First-principles data

Within DFT-r2SCAN, N on O's site next to N on O's site in ZrSiO4 (I41/amd) is found to have a metastable (1+/2+) defect level above the top of the valence band of 0.78 eV, a metastable (1−/0) defect level above the top of the valence band of 2.72 eV and a metastable (2−/1−) defect level above the top of the valence band of 2.19 eV.